Simulation summary

According to DD-r2SCAN, Al on Si's site next to Ti on Hf's site in HfSiO4 in I41/amd (in its lowest form at each charge) (remark: the supercell may bias an open shell's anisotropy; not checked against measurements) has an algebraically smallest eigenvalue of P_ij, the elastic dipole tensor, in the +1 charge state with E_F at the valence-band edge (positive if the crystal expands) of -5.5 eV, a P_2 (principal elastic dipole components ordered P_1 ≤ P_2 ≤ P_3, positive = expansive), q = +1, E_F = E_VBM of -2.1 eV and a P_1 in the +1 charge state for E_F = E_v (elastic dipole principal values ordered P_1 ≥ P_2 ≥ P_3, positive for dilatation of the crystal) of 5.8 eV. According to rev-vdW-DF2//r2SCAN+rVV10, AlN(0001), with three F for every four top Al atoms, after replacing 6.0 N per nm² by 3 F each (1.00 nm² cell) (remark: a rebuilt layer, which a real surface needn't reach; the polar slab has an unscreened field) has a vacuum-level shift ΔE_vac from the unmodified surface, with the slab-interior potential as reference of -0.02 eV. At the one-shot HSE06 on r2SCAN+rVV10 orbitals and geometries level, a freestanding (112)-oriented tetragonal HfO2 (P42/nmc) thin film with a thickness of 10 cation layers (indexed on a 3.6 × 3.6 × 5.2 Å cell, bare) (remark: this method missed its lab check; it may have no barrier to the lower form; only metastable; the k-mesh can miss a band edge) shows an ionisation potential from the bulk valence band maximum averaged over the two faces of 8.03 eV. According to collision-limit rate theory on PW6B95-D3(BJ)//ωB97X-D3(BJ), the homogeneous gas-phase protolytic reaction between VCl4 and HCOOH producing V(HCOO)Cl3 and HCl (remark: the same calculation in ωB97M-V missed its lab check on rates; no saddle was found, and the real rate may be far lower; a second search found a slower path, over a saddle) has a base-10 logarithm of an upper limit to the limiting high-pressure rate constant k_∞ in cm³ molecule⁻¹ s⁻¹ at 100 °C of -13.1, a base-10 logarithm of an upper limit to the limiting high-pressure rate constant k_∞ in cm³ molecule⁻¹ s⁻¹ at 200 °C of -12.4, a base-10 logarithm of an upper limit to the limiting high-pressure rate constant k_∞ in cm³ molecule⁻¹ s⁻¹ at 300 °C of -11.9 and a base-10 logarithm of an upper limit to the limiting high-pressure rate constant k_∞ in cm³ molecule⁻¹ s⁻¹ at 400 °C of -11.6. According to LAK on r2SCAN geometries, an H atom (neighbours Ga at 1.55 Å (which has 4 O); nearest O at 2.37 and 2.39 Å) at interstitial H (charge -1; as H on metal; nearest metals Ga at 1.5 Å, Ga at 2.4 Å, Ga at 2.6 Å, Ga at 3.0 Å and Ga at 3.1 Å) in amorphous GaZnO_x (Ga/Zn = 5/1) (remark: such values missed their lab check, which had only other elements; a learned potential made the glass; usually not the lowest form at this charge) has a ²H quadrupole coupling C_Q (eQV_zz/h) of 0.083 MHz and an asymmetry η_Q of the quadrupole coupling tensor of 0.02. At the PBE0-D3(BJ)/SMD//B3LYP-D4 level, HF2⁻/NH4⁺ etching of the Si-H bond of Si(OH)3-H in water (3 further explicit waters, etchant at 1 mol/L, its parts already together, associative path) (remark: this method missed its lab check) shows a maximum Gibbs energy rise from the reactants or any minimum to a later transition state at 25 °C of 56.7 kJ mol⁻¹ and a log10 of the Eyring rate constant per bond (s⁻¹) at 25 °C and 1 M preassociated etchant of 2.9. According to ωB97X-D3(BJ), the reactant complex of the gas-phase abstraction Al(CH3CH(CH3)O)(CH3)2 + Cl → Al(CH3CH(CH2)O)(CH3)2 + HCl (doublet) has a carbon–hydrogen distance for the bond that the reaction cleaves of 1.10 Å, a Mayer bond order (MBO) of the C–H bond cleaved during the reaction of 0.97, a r(Cl–H) for the bond made in the reaction of 3.36 Å and a Mayer bond order of the Cl–H bond formed in the reaction of 0.00. According to DFT-r2SCAN, a substitutional Be impurity at the B site neighboring a substitutional Si impurity at the B site (BeB–SiB) in cubic BN (charge 0) (remark: such values missed their lab check, which had only other elements) has a ΔE_B(B 1s) relative to the perfect crystal (initial state, mean of 2 atoms 2.8 Å from the defect centre) of -0.20 eV, a ΔE_B(B 1s) relative to the perfect crystal (initial state, mean of 2 atoms 3.3 Å from the defect centre) of -0.25 eV, a ΔE_B(B 1s) relative to the perfect crystal (initial state, mean of 2 atoms 3.4 Å from the defect centre) of -0.27 eV, an initial-state B 1s BE shift vs. pristine bulk (one atom, 3.5 Å from defect center) of 0.36 eV and an initial-state B 1s BE shift vs. pristine bulk (one atom, 3.8 Å from defect center) of -0.33 eV. At the DFT-PBEsol level, cation-deficient rocksalt ZnO with 4.17% La and 2.08% compensating vacancies on the cation sublattice (stress-free, one quasi-random Zn45La2O48 cell) (remark: not checked against measurements) shows a cell length a of 4.318 Å. At the DFT-r2SCAN level, an interstitial Na atom (Na_i) in α-quartz SiO2 in P3_221, #154 (charge +1, C1 but nearly C2 symmetry) shows an average Na–O bond length over 2 bonds to the defect Na of 2.164 Å and a net μ_spin of 0 μ_B. According to DFT-r2SCAN, MgF2 in P42/mnm (rutile-type structure, in tension along [100], other stresses relaxed) has a transverse strain along [010] at 30% tensile strain of -12.3 % and a transverse strain along [010] at 32.5% tensile strain of -12.7 %. At the harmonic transition-state theory on rev-vdW-DF2 level, the cyclo[CH(SiI)CHCHCHCH](a) → Cp(a) + SiI(a) step on a Mo5Si3(110) slab with Si termination (remark: this method missed its lab check on barriers; the barrier may be far too high, as the path may not begin at the reactant's lowest pose) shows a log10 of the backward rate constant in site⁻¹ s⁻¹ at 300 °C and unit coverages of 9.6. According to ωB97X-D3(BJ), gaseous MnCp(CO)(PF3)⁻ (doublet, anion of: carbonyl(cyclopentadienyl)(trifluorophosphine)manganese) has a Hirshfeld N_α − N_β for the carbonyl ligand of -0.14 and a Hirshfeld N_α − N_β on the trifluorophosphine ligand of -0.09. According to harmonic transition-state theory on optB88-vdW//rev-vdW-DF2, the reaction SiH3N(CH3)2* → N(CH3)2* + SiH3* on Co/Si-terminated CoSi(100) precovered with 3.4 CH2CHCH2 per nm² (1.17 nm² cell) (remark: the same calculation in rev-vdW-DF2 missed its lab check on clean surfaces' barriers; the layer rearranges into a higher form than its reference, and a lower one may exist; only an estimate, as no saddle converged; may be too fast, as any rise to the separated fragments isn't counted) has a log10 of the unblocked reaction probability per gas-surface encounter at 300 °C (no blocking by the layer) of -13.0. According to PBEsol ΔSCF on r2SCAN+rVV10 geometries, a C atom (bonded to 3 H and N; one of 3 alike) of intact adsorbed NMe3 on bare Co(0001) surface (coverage 1.19 per nm²) (remark: its lab check passed, but had no case like this) has a C 1s core-level binding energy relative to E_F (calibrated against one experimental peak) of 285.50 eV. According to DD-PBE0 on HSE06 geometries, a substitutional Al impurity at the Zr site neighboring a substitutional Y impurity at the Zr site (AlZr–YZr) in baddeleyite (ZrO2) (charge -1, spin 1/2, about C1 symmetry) (remark: this charge is never the stable one) has a spin population summed over all Al atoms of -0.01 electrons, a spin population summed over all O atoms of 1.02 electrons, a spin population summed over all Y atoms of 0.01 electrons and a spin population summed over all Zr atoms of -0.02 electrons. According to ωB97M-V/C-PCM//B3LYP-D4, HCl-mediated Ga–As bond scission in the GaAs model cluster Ga(OH)2(H2O)-AsH2 in water (3 further explicit waters, etchant at 1 mol/L, its parts already together, a path on which the metal first binds the new group) (remark: this method missed its lab check; in ωB97M-V/SMD it lies below a neighboring minimum, so is no barrier from that side; includes the metal's uptake of water; the metal may hold too few waters) has a free energy at 25 °C of the third activated complex (cleavage of the Ga-As bond) with the separated reactants taken as zero of -27.6 kJ mol⁻¹. According to r2SCAN+rVV10, the reaction Si-Si + HCl → Si-Cl + H-Si of one molecule with one Si-Si bond in Si52N56H16 model of Si-rich a-SiN:H with 13% hydrogen content (at one 2.6 Å bond picked for a low product, with the attacked Si bonded to 2 N and 2 Si, and the leaving Si to 1 N and 3 Si at angles of 109°, 112° and 126° to the bond, in the product) (remark: the glass is a bond-switching model; the molecule splits at another bond first) has a QTAIM charge of the attacked Si center of 2.24 e, a Bader charge q(Si) of the leaving atom of 1.46 e, a QTAIM charge of the molecule's Cl atom of -0.76 e and a Bader charge q(H) of the transferred atom of -0.68 e. According to harmonic transition-state theory on RPBE//rev-vdW-DF2, cyclo[C(CHC)CH(O)CHCHCH]* → cyclo[C(CHC)CH(O)CHCCH]* + H* on Rh(100) has a 200 °C forward rate constant, log10(k/s⁻¹) of 3.3, a 300 °C forward rate constant, log10(k/s⁻¹) of 5.1, a 400 °C forward rate constant, log10(k/s⁻¹) of 6.3 and a log10 of the backward rate constant in site⁻¹ s⁻¹ at 300 °C and unit coverages of 9.2. According to r2SCAN on r2SCAN+rVV10 geometries, a substrate-free Hf0.5Zr0.5O2 film 6 cation layers thick, cut parallel to the (001) plane of the antipolar Pbca crystal (indexed on a 10.0 × 5.2 × 5.1 Å cell, Hf and Zr in alternate planes, with 2 × (O replaced by NH) on each face per 53 Å² cell) (remark: not checked against measurements; sensitive to the arrangement of H) has an abs. face-to-face vacuum-level offset of 0.00 eV. According to r2SCAN+rVV10, an O vacancy near the interface of HfO2/SiO2 on Si(001) (model 2) (0.5 Å into the Si from interface 1, the upper (001) face of Si against SiO2, total charge 0, reaction: Si-Si + H2O → Si-OH + H-Si) (remark: one path at one site in one model; not checked against measurements) has a forward energy barrier of 1.41 eV, a reverse energy barrier of 1.64 eV and a reaction energy of -0.24 eV. At the DD-r2SCAN level, C on O's site next to interstitial H in beta-Ga2O3 in C2/m (on the O site with 3 Ga neighbours at a mean 1.91 Å, net spin 0 μB at charge +1 and 1 μB at charge 0, in a metastable form at charge +1) (remark: a lower electronic state was found; one charge is never the lowest (negative U); one vibration describes it poorly; other motions may carry the capture; the host also self-traps holes; from an extrapolated curve; such barriers missed their lab check, and real ones can be far lower) shows a Marcus barrier for valence-band hole capture by the 0 charge state of 0.00 eV. At the HSE06-D3//r2SCAN+rVV10 level, SiMe3(NMe2) adsorbed on amorphous Ta2O5 with 4.7 OH per nm² (coverage 0.79 per nm², reacted: SiC5H16N (with H from the surface, unbound)) (remark: not checked against measurements; one small patch, and a learned potential made the glass; the surface is metastable, as it has a lower form; other products may be lower) shows a reactive adsorption energy from the gas (negative if exothermic) of -1.57 eV. At the DFT-r2SCAN level, Rh at the Σ17 (530)/[001] STGB of body-centered cubic Mo (substituting for Mo 2.6 Å from the boundary plane, one solute atom per 0.87 nm²) (remark: this method missed its lab check) shows an energy change on moving the solute from a substitutional site in bulk Mo to the segregation site of -0.48 eV.